Within HSE06 ΔSCF on r2SCAN+rVV10 geometries, a surface O atom (bonded to Si, and to Si of the adsorbate; 0.5 Å below the adsorbate-free surface's top heavy atom) beside reacted SiH3(NiPr2) (split into C6H16NSi (on O) and H (on Si)) on amorphous SiO$_{2}$ with 4.1 OH groups/nm² (coverage = 0.69/nm2) (remark: its lab check passed, but had no case like this; one small patch, and a learned potential made the glass; the surface is metastable, as it has a lower form; other products may be lower) is found to have a core-level O 1s binding energy (from the vacuum level of the adsorbate-free surface, calibrated to one measured line) of 538.11 eV and a core-level O 1s binding-energy shift (relative to the substrate's own line) of -0.06 eV.